HSE06+rVV10 on r²SCAN+rVV10 geometries run on single Cd atom on freestanding InSe monolayer with one Se vacancy in the top Se layer (remark: not checked against measurements) finished: energy barrier for penetration through the sheet from above, measured from the landing site = 1.30 eV, penetration barrier from below, relative to the landing site = 1.15 eV
rev-vdW-DF2 on r²SCAN+rVV10 geometries run on single In adatom on free-standing pristine monolayer h-BN under 6% biaxial tensile strain (remark: not checked against measurements) finished: energy barrier for passing through the monolayer from the landing site = 6.76 eV
r²SCAN+rVV10 run on one P atom on free-standing monolayer h-BN with a six-atom hole (one ring) (remark: r2SCAN+rVV10 missed the one such barrier measured; the atom falls into the opening, which then holds it; leaving the opening costs more) finished: energy barrier for passing through the sheet from the landing site = 0.00 eV
rev-vdW-DF2 on r²SCAN+rVV10 geometries run on single F atom on free-standing 1L h-BN with a single B vacancy rimmed by 3 substitutional O atoms (remark: r2SCAN+rVV10 missed the one such barrier measured; bonds of the sheet break open; partly strain, at r2SCAN+rVV10's lattice constant) finished: energy barrier for passing through the sheet from the landing site = 1.91 eV, ETS for permeation (relative to the free atom) = -0.24 eV, energy of the penetration transition state referenced to ½ F2 = 0.93 eV, saddle-point energy for passage through the sheet, relative to the pristine-sheet adatom = 1.84 eV
r²SCAN+rVV10 run on lone yttrium atom on a free-standing one-layer 1H-MoSe2 membrane with a small pore of two neighbouring missing Se columns (remark: not checked against measurements; a trap on the path costs more to leave; the highest hop lies on one face, not in the crossing; leaving the opening costs more) finished: energy barrier for passing through the monolayer from the landing site = 0.74 eV
RPBE-D3(0) on r²SCAN+rVV10 geometries run on one B atom on free-standing monolayer h-BN with a four-atom hole (one B and its three neighbours) (remark: r2SCAN+rVV10 missed the one such barrier measured; bonds of the sheet break open; only between two bound sites, not for getting free; leaving the opening costs more; changing places with one of the sheet's atoms may be far easier; partly strain, at r2SCAN+rVV10's lattice constant) finished: energy barrier for passing through the sheet from the landing site = 0.54 eV
r²SCAN+rVV10 run on one F atom on free-standing graphene with a four-atom hole (one C and its three neighbours) whose 6 rim atoms each carry one H (remark: r2SCAN+rVV10 missed the one such barrier measured; only between two bound sites, not for getting free; leaving the opening costs more) finished: energy barrier for passing through the sheet from the landing site = 0.71 eV, barrier to pass through the sheet from its deepest site = 0.83 eV
RPBE on r²SCAN+rVV10 geometries run on one Ga atom on suspended single-layer 1H-MoSe2 with a vacancy cluster of one Mo plus three nearest-neighbour Se atoms, cut from the top face (remark: not checked against measurements; a trap on the path costs more to leave; from below, a trap on the path costs more to leave; leaving the opening costs more) finished: energy barrier for penetration through the sheet from above, measured from the landing site = 0.20 eV, penetration barrier from below, relative to the landing site = 0.11 eV
rev-vdW-DF2 on r²SCAN+rVV10 geometries run on one S atom on free-standing graphene with a four-atom hole (one C and its three neighbours) (remark: r2SCAN+rVV10 missed the one such barrier measured; bonds of the sheet break open; only between two bound sites, not for getting free; leaving the opening costs more; partly strain, at r2SCAN+rVV10's lattice constant) finished: energy barrier for passing through the sheet from the landing site = 0.10 eV
HSE06+rVV10 on r²SCAN+rVV10 geometries run on one Cr atom on free-standing monolayer 1H-MoS2 with one S vacancy in the upper face, at 6% biaxial tension (remark: not checked against measurements; from below, a trap on the path costs more to leave) finished: energy barrier for penetration through the sheet from above, measured from the landing site = 0.84 eV, penetration barrier from below, relative to the landing site = 0.57 eV
HSE06-D3(BJ) on r²SCAN+rVV10 geometries run on one Cl atom on free-standing monolayer h-BN with a four-atom hole (one N and its three neighbours) whose 6 rim atoms each carry one H (remark: r2SCAN+rVV10 missed the one such barrier measured; the atom probably desorbs more easily than it passes; partly strain, at r2SCAN+rVV10's lattice constant) finished: energy barrier for passing through the sheet from the landing site = 1.37 eV
r²SCAN+rVV10 run on one Cs atom on a free-standing 1H-MoTe2 sheet with an O impurity on one Te site of the upper surface (remark: not checked against measurements) finished: energy barrier for penetration through the sheet from above, measured from the landing site = 7.10 eV, penetration barrier from below, relative to the landing site = 6.40 eV
HSE06+rVV10 on r²SCAN+rVV10 geometries run on one Ga atom on free-standing monolayer 1H-MoS2 with Re in place of one Mo (remark: not checked against measurements) finished: energy barrier for passing through the monolayer from the landing site = 3.89 eV
HSE06+rVV10 on r²SCAN+rVV10 geometries run on one Cd atom on free-standing monolayer 1T-PtS2 with two S vacancies, one in each face and as close as they can be (remark: not checked against measurements; the empty opening is metastable; assumes that the spin changes freely) finished: energy barrier for passing through the monolayer from the landing site = 1.49 eV, penetration barrier through the sheet from the most stable site = 1.48 eV
RPBE-D3(0) on r²SCAN+rVV10 geometries run on one Cl atom on freestanding graphene bearing a divacancy whose 4 pore-rim carbon atoms have been exchanged for N (remark: r2SCAN+rVV10 missed the one such barrier measured; a lower site may be missing; the atom probably desorbs more easily than it passes; partly strain, at r2SCAN+rVV10's lattice constant) finished: energy barrier for passing through the sheet from the landing site = 3.15 eV
HSE06+rVV10 on r²SCAN+rVV10 geometries run on isolated Pt adatom on free-standing 1H-phase monolayer MoS2 with one S vacancy in the top surface, strained biaxially by +4% (tensile) (remark: not checked against measurements) finished: energy barrier for penetration through the sheet from above, measured from the landing site = 3.59 eV, penetration barrier from below, relative to the landing site = 0.70 eV
rev-vdW-DF2 on r²SCAN+rVV10 geometries run on isolated Sc atom on substrate-free 1H-MoTe2 single layer with a through-thickness Te divacancy, one Te atom missing from each face at the same lateral site (remark: not checked against measurements; a trap on the path costs more to leave; leaving the opening costs more) finished: energy barrier for passing through the monolayer from the landing site = 0.89 eV
RPBE-D3(0) on r²SCAN+rVV10 geometries run on one Si atom on free-standing graphene with a six-atom hole (one ring) whose 6 rim atoms are replaced by O (remark: r2SCAN+rVV10 missed the one such barrier measured; bonds of the sheet break open; assumes that the spin changes freely; partly strain, at r2SCAN+rVV10's lattice constant) finished: energy barrier for passing through the sheet from the landing site = 2.87 eV, barrier to pass through the sheet from its deepest site = 3.10 eV
rev-vdW-DF2 on r²SCAN+rVV10 geometries run on one In atom on free-standing monolayer 1H-MoS2 with one S vacancy in the upper face, at 2% biaxial tension (remark: not checked against measurements; the top is a crossing of two electronic states) finished: energy barrier for penetration through the sheet from above, measured from the landing site = 5.64 eV, penetration barrier from below, relative to the landing site = 5.22 eV
RPBE on r²SCAN+rVV10 geometries run on isolated Zr atom on free-standing monolayer 1H-MoS2 containing a tilt grain boundary of misorientation angle 21.8° made of 5- and 7-membered rings with Mo-Mo homoelemental bonds (remark: not checked against measurements; assumes that the spin changes freely; leaving the opening costs more) finished: energy barrier for passing through the monolayer from the landing site = 2.19 eV
RPBE on r²SCAN+rVV10 geometries run on one Zr atom on free-standing monolayer 1T-ZrS2 with one S vacancy in the upper face (remark: not checked against measurements; a trap on the path costs more to leave) finished: energy barrier for penetration through the sheet from above, measured from the landing site = 1.00 eV, penetration barrier from below, relative to the landing site = 1.71 eV
rev-vdW-DF2 on r²SCAN+rVV10 geometries run on one Br atom on free-standing graphene with a 21.8° tilt boundary of pentagons and heptagons (remark: r2SCAN+rVV10 missed the one such barrier measured; bonds of the sheet break open; a lower site may be missing; the atom probably desorbs more easily than it passes; partly strain, at r2SCAN+rVV10's lattice constant) finished: energy barrier for passing through the sheet from the landing site = 10.09 eV
rev-vdW-DF2 on r²SCAN+rVV10 geometries run on single Cl atom on a freestanding 1H-WS2 monolayer with one S vacancy in the top surface (remark: r2SCAN+rVV10 missed the one such barrier measured; bonds of the sheet break open; the atom probably desorbs more easily than it passes; partly strain, at r2SCAN+rVV10's lattice constant) finished: penetration barrier from the landing site, approaching from above = 7.42 eV, barrier to pass through the sheet from where it lands, from below = 5.60 eV
RPBE on r²SCAN+rVV10 geometries run on 1T-SnS2 monolayer, free-standing, with one top-side S point vacancy and one Mn atom (remark: not checked against measurements; may not be converged; a trap on the path costs more to leave; from below, a trap on the path costs more to leave; assumes that the spin changes freely) finished: energy barrier for penetration through the sheet from above, measured from the landing site = 0.41 eV, penetration barrier from below, relative to the landing site = 1.06 eV